## bare (110)-oriented tungsten surface, surface W atom (bonded to 10 W, and to Ru of the adsorbate; level with the adsorbate-free surface's top heavy atom; one of 4 alike) beside the adsorbed product of the step RuCp2 → Ru(C5H5)* + C5H5*, θ = 0.88 nm⁻²
r2SCAN ΔSCF on r2SCAN+rVV10 geometries results
remark: its lab check passed, but had no case like this; the product may have lower forms
W 4f7/2 core-level binding energy (CLBE, Fermi-level reference, aligned to one measured peak): 31.19 eV
W 4f7/2 CLS relative to the substrate component: -0.20 eV
initial-state part of BE(W 4f7/2) − BE(substrate W 4f7/2): -0.19 eV
final-state (screening) contribution to the W 4f7/2 binding energy shift from the substrate line: -0.01 eV